Computed values

PET-MAD-S 1.6 (machine-learned potential) gives NbW (No. 11) (at 12 GPa) an enthalpy relative to the Cmmm phase of 7.550 meV per atom.
rSCAN gives InNbO<sub>4</sub> (indium niobate) (No. 119) (at 15 GPa) (remark: doubtful: it includes the strain energy of another functional's geometry) an enthalpy relative to the Cmmm phase of 168.0 meV per atom.